Computed values

[DFT-r2SCAN] terbium platinum germanide (TbPt2Ge2) (space group P4/nmm, No. 129): n(Ge 4p) per atom summed over filled states = 2.9, occupied Ge 4p band centre relative to E_F = -4.22 eV
[DFT-r2SCAN] intermetallic Ca3Mg4Zn4 (space group Immm, No. 71): n(Zn 3d) per atom summed over filled states = 10, occupied Zn 3d band centre relative to E_F = -7.37 eV
[DFT-r2SCAN] lanthanum gallium silicide (La2Ga3Si2) (space group C2/m, No. 12): n(La 5d) per atom summed over filled states = 2.4, occupied La 5d band centre relative to E_F = -2.33 eV, n(La 4f) per atom summed over filled states = 0.2, occupied La 4f band centre relative to E_F = -1.72 eV, n(Ga 4s) per atom summed over filled states = 1.2, occupied Ga 4s band centre relative to E_F = -5.64 eV
[r²SCAN+rVV10] RbNaAgBi (space group P21/m): n(Bi 6p) per atom summed over filled states = 4.4, occupied Bi 6p band center relative to the valence band maximum = -1.13 eV
[DFT-r2SCAN] α-CaSiN2: n(Si 3p) per atom summed over filled states = 1.2, occupied Si 3p band center relative to the valence band maximum = -4.30 eV, n(N 2p) per atom summed over filled states = 4.7, occupied N 2p band center relative to the valence band maximum = -2.36 eV
[DFT-r2SCAN] Pt2CdSi (space group Pmmn): n(Pt 5d) per atom summed over filled states = 9.1, occupied Pt 5d band centre relative to E_F = -4.08 eV, n(Cd 4d) per atom summed over filled states = 10, occupied Cd 4d band centre relative to E_F = -9.00 eV, n(Si 3p) per atom summed over filled states = 2.7, occupied Si 3p band centre relative to E_F = -5.11 eV
[DFT-r2SCAN] intermetallic ScRuGa5 (space group P4/mmm, No. 123): n(Sc 3d) per atom summed over filled states = 2.1, occupied Sc 3d band centre relative to E_F = -2.29 eV, n(Ru 4d) per atom summed over filled states = 7.6, occupied Ru 4d band centre relative to E_F = -2.54 eV, n(Ga 4s) per atom summed over filled states = 1.1, occupied Ga 4s band centre relative to E_F = -6.69 eV
[DFT-r2SCAN] lead magnesium cadmium oxide (PbMgCdO4) (space group Imma, No. 74): n(Pb 6s) per atom summed over filled states = 0.9, occupied Pb 6s band center relative to the valence band maximum = -6.58 eV, n(Pb 6p) per atom summed over filled states = 0.9, occupied Pb 6p band center relative to the valence band maximum = -2.97 eV, n(Cd 4d) per atom summed over filled states = 9.9, occupied Cd 4d band center relative to the valence band maximum = -6.04 eV
[DFT-r2SCAN] Ga2Al2GeO8 (space group C2/m): n(Ge 4s) per atom summed over filled states = 0.6, occupied Ge 4s band center relative to the valence band maximum = -7.74 eV, n(Ge 4p) per atom summed over filled states = 1.0, occupied Ge 4p band center relative to the valence band maximum = -4.53 eV, n(O 2p) per atom summed over filled states = 5.0, occupied O 2p band center relative to the valence band maximum = -2.79 eV
[r²SCAN+rVV10] Y3CBr5 (space group P-1): n(Y 4d) per atom summed over filled states = 1.8, occupied Y 4d band center relative to the valence band maximum = -4.02 eV, n(C 2p) per atom summed over filled states = 3.2, occupied C 2p band center relative to the valence band maximum = -4.57 eV, n(Br 4p) per atom summed over filled states = 5.4, occupied Br 4p band center relative to the valence band maximum = -5.35 eV
[DFT-r2SCAN] EuO3H3 (space group P63/m, No. 176): n(Eu 5d) per atom summed over filled states = 1.1, occupied Eu 5d band center relative to the valence band maximum = -3.10 eV, n(Eu 4f) per atom summed over filled states = 6.1, occupied Eu 4f band center relative to the valence band maximum = -0.98 eV, n(O 2p) per atom summed over filled states = 4.9, occupied O 2p band center relative to the valence band maximum = -2.66 eV
[DFT-r2SCAN] Ca2TiPd3As4 (space group P-4m2): n(Ti 3d) per atom summed over filled states = 2.9, occupied Ti 3d band centre relative to E_F = -2.06 eV, n(Pd 4d) per atom summed over filled states = 9.3, occupied Pd 4d band centre relative to E_F = -3.56 eV, n(As 4s) per atom summed over filled states = 1.7, occupied As 4s band centre relative to E_F = -11.55 eV
[DFT-r2SCAN] intermetallic Rh3ZnGa2 (space group P4/mmm, No. 123): n(Rh 4d) per atom summed over filled states = 8.5, occupied Rh 4d band centre relative to E_F = -2.67 eV, n(Zn 3d) per atom summed over filled states = 10, occupied Zn 3d band centre relative to E_F = -7.13 eV, n(Ga 4s) per atom summed over filled states = 1.0, occupied Ga 4s band centre relative to E_F = -7.85 eV
[DFT-r2SCAN] Si3C (space group P-4m2, No. 115): n(Si 3p) per atom summed over filled states = 2.6, occupied Si 3p band centre relative to E_F = -4.85 eV, n(C 2p) per atom summed over filled states = 3.6, occupied C 2p band centre relative to E_F = -5.13 eV
[r²SCAN+U+rVV10] Ti3PoCl7 (space group P3m1, No. 156): n(Ti 3d) per atom summed over filled states = 2.5, occupied Ti 3d band center relative to the valence band maximum = -2.41 eV, n(Po 6p) per atom summed over filled states = 4.3, occupied Po 6p band center relative to the valence band maximum = -1.21 eV, n(Cl 3p) per atom summed over filled states = 5.4, occupied Cl 3p band center relative to the valence band maximum = -3.91 eV
[DFT-r2SCAN] silver scandium zirconium sulfide (Ag2ScZr2S6) (space group P-31m, No. 162): n(Ag 4d) per atom summed over filled states = 9.8, occupied Ag 4d band centre relative to E_F = -4.62 eV, n(Sc 3d) per atom summed over filled states = 1.7, n(Zr 4d) per atom summed over filled states = 2.7, n(S 3p) per atom summed over filled states = 4.7, occupied S 3p band centre relative to E_F = -4.28 eV
[DFT-r2SCAN] intermetallic LaCuGa4 (space group Cmcm, No. 63): n(Ga 4s) per atom summed over filled states = 1.1, occupied Ga 4s band centre relative to E_F = -6.13 eV, n(Ga 4p) per atom summed over filled states = 2.0, occupied Ga 4p band centre relative to E_F = -3.33 eV
[DFT-r2SCAN] intermetallic TaRu2Be (space group Fm-3m, No. 225): n(Ta 5d) per atom summed over filled states = 3.7, occupied Ta 5d band centre relative to E_F = -2.99 eV, n(Ru 4d) per atom summed over filled states = 7.3, occupied Ru 4d band centre relative to E_F = -2.40 eV
[r²SCAN+rVV10] intermetallic Ca2Sn2Bi3 (space group C2/m, No. 12): n(Sn 5s) per atom summed over filled states = 1.6, occupied Sn 5s band centre relative to E_F = -7.05 eV, n(Sn 5p) per atom summed over filled states = 2.7, occupied Sn 5p band centre relative to E_F = -2.62 eV, n(Bi 6s) per atom summed over filled states = 1.8, occupied Bi 6s band centre relative to E_F = -10.83 eV
[DFT-r2SCAN] Fe4P6ON12 (space group I-43m, No. 217): n(N 2p) per atom summed over filled states = 4.3, occupied N 2p band center relative to the valence band maximum = -5.37 eV
[r²SCAN+rVV10] strontium copper antimonide (SrCuSb2) (space group P4/nmm, No. 129): n(Cu 3d) per atom summed over filled states = 9.8, occupied Cu 3d band centre relative to E_F = -3.15 eV, n(Sb 5s) per atom summed over filled states = 1.8, occupied Sb 5s band centre relative to E_F = -9.16 eV, n(Sb 5p) per atom summed over filled states = 4.0, occupied Sb 5p band centre relative to E_F = -2.46 eV
[DFT-r2SCAN] Am4FeOS6 (space group P63mc, No. 186): n(Fe 3d) per atom summed over filled states = 6.2, occupied Fe 3d band centre relative to E_F = -4.25 eV, n(Am 6d) per atom summed over filled states = 1.4, occupied Am 6d band centre relative to E_F = -3.43 eV, n(Am 5f) per atom summed over filled states = 6.4, occupied Am 5f band centre relative to E_F = -0.72 eV
[DFT-r2SCAN] Ba2CaPt4Sn3 (space group P-4m2): n(Ba 5p) per atom summed over filled states = 6.0, occupied Ba 5p band centre relative to E_F = -13.61 eV, n(Pt 5d) per atom summed over filled states = 9.3, occupied Pt 5d band centre relative to E_F = -3.09 eV, n(Sn 5s) per atom summed over filled states = 1.6, occupied Sn 5s band centre relative to E_F = -7.58 eV
[r²SCAN+U] K4PuF10 (space group C2/m): n(K 3p) per atom summed over filled states = 6.0, occupied K 3p band center relative to the valence band maximum = -9.29 eV, n(Pu 6d) per atom summed over filled states = 1.2, occupied Pu 6d band center relative to the valence band maximum = -2.64 eV, n(Pu 5f) per atom summed over filled states = 4.4, occupied Pu 5f band center relative to the valence band maximum = -1.09 eV
[DFT-r2SCAN] intermetallic LaIrPd2Al4 (space group R-3m, No. 166): n(Pd 4d) per atom summed over filled states = 9.3, occupied Pd 4d band centre relative to E_F = -4.06 eV, n(Al 3p) per atom summed over filled states = 2.1, occupied Al 3p band centre relative to E_F = -3.70 eV
[r²SCAN+U] potassium thallium plutonium oxide (K2TlPu3O12) (space group R-3m, No. 166): n(Pu 6d) per atom summed over filled states = 1.6, occupied Pu 6d band center relative to the valence band maximum = -3.53 eV, n(Pu 5f) per atom summed over filled states = 4.8, occupied Pu 5f band center relative to the valence band maximum = -2.03 eV, n(O 2p) per atom summed over filled states = 4.4, occupied O 2p band center relative to the valence band maximum = -2.34 eV
[DFT-r2SCAN] intermetallic Sr2Au6ZnSn (space group C2/m, No. 12): n(Sn 5p) per atom summed over filled states = 3.3, occupied Sn 5p band centre relative to E_F = -3.12 eV
[DFT-r2SCAN] intermetallic Fe2PtGa (space group P4/mmm, No. 123): n(Ga 4p) per atom summed over filled states = 2.6, occupied Ga 4p band centre relative to E_F = -4.52 eV
[DFT-r2SCAN] intermetallic BaIn6Sn (space group P4/mmm, No. 123): n(Sn 5s) per atom summed over filled states = 1.4, occupied Sn 5s band centre relative to E_F = -7.36 eV, n(Sn 5p) per atom summed over filled states = 2.6, occupied Sn 5p band centre relative to E_F = -3.37 eV
[DFT-r2SCAN] lanthanum rhodium antimonide (La2Rh12Sb7) (space group P-3, No. 147): n(Sb 5s) per atom summed over filled states = 1.5, occupied Sb 5s band centre relative to E_F = -10.58 eV, n(Sb 5p) per atom summed over filled states = 3.2, occupied Sb 5p band centre relative to E_F = -4.38 eV
[r²SCAN+rVV10] C15H15NO8 (space group P-1, No. 2): n(N 2p) per atom summed over filled states = 1.9, occupied N 2p band center relative to the valence band maximum = -7.96 eV
[DFT-r2SCAN] GaIn2Pt2PdZr3 (space group Amm2, No. 38): n(Ga 4p) per atom summed over filled states = 2.4, occupied Ga 4p band centre relative to E_F = -3.35 eV